DFT results

Ca7Sn6 [Pnma] | r2SCAN | mean Ca Bader volume 16.2 Å^3 | mean Sn Bader volume 47.5 Å^3
tetragonal ZrMn₂Ge₂ [No. 139] | r2SCAN | reflectance (λ = 450 nm) 45 % | reflectance (λ = 550 nm) 50 % | reflectance (λ = 633 nm) 51 % | reflectance (λ = 650 nm) 51 %